DFT results

(110) SrPbBr2F2 surface (P4mm, no. 99)
functional: r2SCAN meta-GGA
surface energy σ: 0.42 J/m²

(510) Cu7Au3 surface (C2/m, no. 12)
functional: r2SCAN meta-GGA
surface energy σ: 1.26 J/m²

(112) Ti4ZnGa11 surface (P4mm, no. 99)
functional: r2SCAN meta-GGA
surface energy σ: 1.30 J/m²

(11-3) Cs3AcF6 surface (P2_1/c, no. 14)
functional: r2SCAN meta-GGA
surface energy σ: 0.24 J/m²

(001) Pd2AgAl surface (P4/mmm, no. 123)
functional: r2SCAN meta-GGA
surface energy σ: 1.23 J/m²

(210) spinel CdIn2Se4 surface
functional: r²SCAN+rVV10
surface energy σ: 0.58 J/m²

BaPt2Al5 (Immm), (013) surface
functional: r2SCAN meta-GGA
surface energy σ: 1.17 J/m²

(331) Cd2Ir2O7 pyrochlore surface
functional: r²SCAN+rVV10
surface energy σ: 1.69 J/m²

MgNiAl4 (Pmma), (011) surface, no spin
functional: r2SCAN meta-GGA
surface energy σ: 1.12 J/m²

(110) UCoNi surface (Imma, no. 74)
functional: r2SCAN meta-GGA
surface energy σ: 1.96 J/m²

Hf2GaN (P63/mmc), (10-12) surface
functional: r2SCAN meta-GGA
surface energy σ: 2.01 J/m²

Sn3SbSe6 (P21/m), (100) surface
functional: r²SCAN+rVV10
surface energy σ: 0.29 J/m²

(111) Nb3Mo2Ru surface (P4/mmm, no. 123)
functional: r2SCAN meta-GGA
surface energy σ: 2.89 J/m²

(111) TiMnIr2 surface (P4/mmm, no. 123)
functional: r2SCAN meta-GGA
surface energy σ: 2.27 J/m²

Hf4ZnN2 (Cmcm), (001) surface
functional: r2SCAN meta-GGA
surface energy σ: 2.29 J/m²

(21-31) In6SnBr8 surface (R-3, no. 148)
functional: r²SCAN+rVV10
surface energy σ: 0.19 J/m²